bare α-Al2O3(1-102), reacted HF (split into F (on Al) and H (on O)), coverage 0.82 per nm² by r2SCAN on r2SCAN+rVV10 geometries (remark: other products may be lower) → change in vacuum level on adsorption (after minus before) 0.30 eV
bare Ge(100) slab with p(2×2) dimer buckling, intact adsorbed thiophene, adsorbate coverage of 0.78 per nm² by r2SCAN on r2SCAN+rVV10 geometries → change in vacuum level on adsorption (after minus before) -0.28 eV
β-Si3N4(0001) slab terminated by 6.0 NH2 and 6.0 NH per square nanometer of surface, intact adsorbed benzotriazole, adsorbate coverage of 0.67 per nm² by r2SCAN on r2SCAN+rVV10 geometries → change in vacuum level on adsorption (after minus before) 0.61 eV
hydroxylated α-cristobalite SiO2(101) (single silanols, 4.9 OH/nm²), adsorbed product of the step O-H* + P(NMe2)3 → O-P(NMe2)2* + HNMe2, adsorbate coverage of 0.61 per nm² by r2SCAN on r2SCAN+rVV10 geometries (remark: the product may have lower forms) → change in vacuum level on adsorption (after minus before) -0.61 eV
Si(100)-(2×1):H,NH2 with one of each on every dimer and all NH2 along the same edge of the row, adsorbed product of the step N-H* + SiH2Cl2 → N-SiH2Cl* + HCl, adsorbate coverage of 0.85 per nm² by r2SCAN on r2SCAN+rVV10 geometries (remark: the product may have lower forms) → change in vacuum level on adsorption (after minus before) 0.35 eV
hydroxylated wurtzite ZnO(0001) surface with 5.6 OH per nm² in bridge sites, reacted ClF3 (split into ClF2 (on O and Zn) and F (on Zn)), adsorbate coverage of 0.92 per nm² by r2SCAN on r2SCAN+rVV10 geometries (remark: the slab has an unscreened polarization field; other products may be lower) → change in vacuum level on adsorption (after minus before) 1.29 eV
4H-SiC slab with a bare (11-20) face, intact adsorbed Hf(NMe2)4, adsorbate coverage of 0.93 per nm² by r2SCAN on r2SCAN+rVV10 geometries (remark: partly dissociated, with a bond stretched by over 18%) → change in vacuum level on adsorption (after minus before) -2.45 eV
AlN(10-10), with one NH2 on each top Al and one H on each top N, reacted HBr (split into Br (with no bond to the surface) and H (on N)), coverage 1.08 per nm² by r2SCAN on r2SCAN+rVV10 geometries (remark: other products may be lower) → change in vacuum level on adsorption (after minus before) 1.16 eV
bare anatase TiO2(101), intact adsorbed AlMe3, coverage 0.86 per nm² by r2SCAN on r2SCAN+rVV10 geometries → change in vacuum level on adsorption (after minus before) 0.15 eV